G₀W₀@r2SCAN run on InSb-I, on the r2SCAN+rVV10 structure finished: calculated band gap = 0.3 eV [measured: band gap = 0.17 eV (zincblende, 300 K)]
HSE06+D3 run on cubic BSb finished: calculated band gap = 1.2 eV
r2SCAN0 run on chalcopyrite AgGaTe2 finished: calculated band gap = 2.1 eV [measured: band gap = 1.32 eV (chalcopyrite, 300 K)]
r2SCANh run on Fe1 La4 S10 Sb2 (Pbcm, orthorhombic), on the r2SCAN structure finished: calculated band gap = 1.5 eV [measured: Fe1 La4 S10 Sb2 (phase not stated): optical gap = 1.0 eV]